First-principles data

[r2SCAN + T-matrix and Boltzmann transport] 4H-SiC, substitutional gallium impurity at the carbon site (Ga_C), 4H phase, C h site, +2 charge state with 3 unpaired electrons, 1×10²⁰ defects per cm³, without scattering by free carriers, at 300 K in the relaxation time approximation (remark: this method missed its lab check on dopants that give free carriers; the defect's scattering is probably a little low; leaves out scattering by the defect's spin or reorientation): ν at 50% cumulative κ_L = 2.6 THz, phonon mean free path ℓ at which the normalised accumulated κ is 50% = 1300 nm